{"formula": "Sr2Mg2SiGe", "sg": "P4mm", "case": "-2.25% strain applied along the [110] axis", "xc": "WC", "density of states within about 0.2 eV of the Fermi energy [states/eV per atom]": 0.109}
{"formula": "Ge4C", "sg": "C2/m", "xc": "DFT (r2SCAN)", "density of states within about 0.2 eV of the Fermi energy [states/eV per atom]": 0.047}
{"formula": "A15 Nb3Rh", "case": "biaxial ε∥ = +0.75%, (001) plane", "xc": "WC", "density of states within about 0.2 eV of the Fermi energy [states/eV per atom]": 0.791}
{"formula": "Zr-V-Al compound Zr2VAl3", "sg": "R-3m", "case": "-2.4% strain applied along the [0001] axis", "xc": "HSE12s", "density of states within about 0.2 eV of the Fermi energy [states/eV per atom]": 0.397, "spin polarization near the Fermi level [%]": 27.28, "largest single-site spin moment (m_max) [μ_B]": 2.242}